Calculated properties

compound	symmetry	case	method	result
(111) Pd1 Ru3 surface	Pm-3m	17.5-Å-thick slab	r²SCAN+rVV10	D(E) averaged from about 0.2 eV below to about 0.2 eV above EF 1.180 states/eV per atom
Mg3 Sn1	Pm-3m	-	PET-OMAD-S (machine-learned potential)	enthalpy of formation -0.16 eV per atom